First-principles data

According to r2SCAN, a (001)-oriented surface of orthorhombic Mg₈PdAu₂ (Immm) (film thickness 18.7 Å) has a density of states within about 0.2 eV of the Fermi level of 0.379 states/eV per atom.

At the HSE06 level, the (100) surface of HgC4N2H4Br2 (C2/m) (11.9 Å film) (remark: doubtful: this method may have relaxed the cell to another structure than the given one) shows a theoretical band gap of 4.08 eV.

According to LDA, Co3PdFe (Cmcm) has a net magnetic moment of 1.52 μB/atom.

According to MACE-MPA-0+D3(BJ) (machine-learned potential), monoclinic HfZrSnS₂Se₄ (Cm) has a formation energy of -1.11 eV/atom.

According to r2SCAN+D3(BJ)-ATM, Nb-site In (InNb) in D022 NbAl₃ (11.1% In doping) has a density of states within about 0.4 eV of the Fermi level of 0.245 states/eV per atom.

According to r2SCAN+D3(BJ), TaMoSe3Te (Cm) has a density of states within about 0.4 eV of the Fermi level of 0.315 states/eV per atom.

According to PBEsol, a (100)-oriented surface of tetragonal Rh₂Pd (I4/mmm) (film thickness 4.0 Å) has a density of states within about 0.2 eV of the Fermi level of 2.079 states/eV per atom.

At the LDA level, Ca4MgIn3 (R-3m) shows a density of states within about 0.4 eV of the Fermi level of 0.529 states/eV per atom.

According to r2SCAN, a (110)-oriented surface of monoclinic YAu₄ (C2/m) (film thickness 10.6 Å) has a mean distance to the nearest neighbour of 2.888 Å, a distance between the film's outermost nuclei of 9.822 Å and a shortest distance between two atoms of 2.855 Å.

At the HLE16 level, a neutral C vacancy (VC) (site 1 of 2) in orthorhombic C₃N (Cmmm) (32-atom supercell) shows a net spin moment of the cell of 2.001 μB.

According to PBEsol, the (100) surface of Pr2Pt2In (P4/mbm) (7.7 Å film) has a density of states within about 0.2 eV of the Fermi level of 3.003 states/eV per atom, a spin polarisation near the Fermi level of 80.12 % and a largest spin moment on one atom of 2.207 μB.

At the MACE-MPA-0 (machine-learned potential) level, cubic Ti₄Mn₄VFe₃Al₄ (P4̄3m) shows a bulk modulus of 135 GPa.

According to SevenNet-0+D3(BJ) (machine-learned potential), a (100)-oriented surface of tetragonal ordered Hf₀.₅Ti₀.₅B₂ (I4̄m2) (film thickness 8.0 Å) has a surface energy of 3.87 J/m2.

According to rev-vdW-DF2, tetragonal Zr₂Nb₂CN (P4mm) has a formation energy of -0.71 eV/atom.

According to r2SCAN, Mo-site Ti (Ti(Mo)) (site 1 of 3) in trigonal Mo₃VS₃Se₅ (P3m1) (sublattice concentration 1/9) (remark: doubtful) has a net spin moment of the cell of 3.53 μB.

According to r2SCAN0, trigonal Rb₂RhF₆ (P3̄m1) has a theoretical gap between filled and empty levels of 3.499 eV and a largest spin moment on one atom of 0.724 μB.